DFT results

compound; symmetry; system; theory; result
Ag1 Al1 Mg2 Se4; Pmn2₁, No. 31; (120) surface; r2SCAN meta-GGA; surface energy 0.43 J m⁻²
ThCr2Si2-type BaCo₂As₂; I4/mmm, No. 139; -; r2SCAN meta-GGA; "crystallographic density Dx 6.81 g/cm^3; E_hull (compound itself excluded from the hull) -16 meV atom⁻¹; E_coh per atom 4.08 eV per atom; electronic density of states at the Fermi level N(EF) 0.59 per eV per atom"
CdI2-type zirconium(IV) selenide; -; -; r2SCAN meta-GGA; magnetization M 0.00 Bohr magnetons per atom
Cs2 Cu3 F10 Ni1; P1̄, No. 2; -; r²SCAN+U; bulk modulus K 46 GPa